Computed values

Task: estimate the PBE+D3(BJ) result for a bismuth atom occupying a tungsten lattice site (next to 6 Se) in SSe3W2 in P3m1, trigonal (25% Bi-doped).
Answer: lattice constant a 3.281 Å, c lattice constant 13.20 Å, average distance from the dopant site to its 6 nearest neighbors 2.974 Å and volume change per atom 6.707 %

Q: What does SevenNet-l3i5 (machine-learned potential) give for Hf6CoNi3Si6 in Cm?
A: The G_VRH is 65.10 GPa, the isotropic Young's modulus in the Voigt–Reuss–Hill (VRH) scheme is 174.0 GPa, the highest zone-center phonon frequency of the computed cell is 391.3 1/cm, the formation energy referenced to the Cmcm phases of Hf3Co2Si3 and Hf3Ni2Si3 is -1.474 meV/atom, the ν_VRH is 0.336 and the polycrystalline longitudinal sound velocity is 5.132 km/s.

Q: What does DFT (LDA) give for a sheet of α-SnO in P4/nmm (3 layers)?
A: The E_vac − E_VBM is 4.31 eV.
When SnO (P4/nmm) is measured, the ionisation energy is 4.65 eV (film, p-type, measured in air, photoelectron spectroscopy in air).

Q: What does DFT-PBE give for the (11-20) surface of Ag2In in R-3m (4.7 Å film)?
A: The D(E) averaged from about 0.2 eV below to about 0.2 eV above EF is 0.522 states/eV per atom.

Task: estimate the DFT-HSE06 result for the (100) surface of Ga4AlPAs4 in I-4m2 (4.0 Å film).
Answer: calculated Eg^dir 2.348 eV

Q: What does DFT-PBEsol give for the neutral sulfur vacancy in a sheet of Ge2SSe (simulation box of 32 atoms)?
A: The E_vac − E_VBM is 4.44 eV.

Q: What does DFT-PBE give for an isolated sheet of Bi4S3Te3?
A: The mean NN distance is 2.876 Å, the vertical height h between the lowest and highest atoms is 7.847 Å, the lattice constant a is 4.231 Å, the b is 7.264 Å, the mean separation ⟨d⟩ between tellurium and its 3 closest neighbors is 3.101 Å and the mean separation ⟨d⟩ between sulfur and its 3 closest neighbors is 2.864 Å.

Task: estimate the PBE+D3(BJ) result for a zinc atom occupying an aluminum lattice site (site 2 of 4) in Al4SSeTe2 in P3m1, trigonal (1-in-16 replacement).
Answer: lattice constant a 3.875 Å, c lattice constant 16.07 Å, average distance from the dopant site to its 4 nearest neighbors 2.500 Å and volume change per atom -1.615 %